Simulation summary

When N2O adsorbed on Si(100)-(2×1), with one H on each dimer atom (coverage 0.85 per nm², intact) is calculated with r2SCAN+rVV10 (remark: at best metastable, as a reacted form is lower in r2SCAN+rVV10), the shortest nonbonded distance from adsorbate O to surface Si is 3.47 Å, the largest change in N-O bond length on adsorption is 0.002 Å and the largest change in N-N bond length on adsorption is -0.001 Å.